Calculations on C₁₀H₁₇NO₃S in P1̄ with r²SCAN+rVV10 yield a mean Bader charge on carbon atoms of -0.01 e, a mean Bader charge on hydrogen atoms of 0.12 e, a mean Bader charge on oxygen atoms of -1.41 e, a mean Bader charge on nitrogen atoms of -1.16 e and a mean Bader charge on sulfur atoms of 3.39 e.
Calculations on Ga₃Ir in Cmcm with DFT-r2SCAN yield a Re ε_r at 633 nm wavelength of 5.7 and an absorptive part ε_2 of the complex permittivity for 633 nm light of 19.